| crystal | space group | functional | result |
|---|---|---|---|
| Ni9Ge2As | P4/mmm | DFT-r2SCAN | ε″ (interband, 3 eV) 9.2; ε″ (interband, 5 eV) 9.0 |
| RbAuGeSe3 | C2/m | r2SCAN+rVV10 | electron occupation of the 4p subshell per germanium atom 2.3; electron occupation of the 4p subshell per selenium atom 4.6; occupied Se 4p band center relative to the valence band maximum -2.42 eV |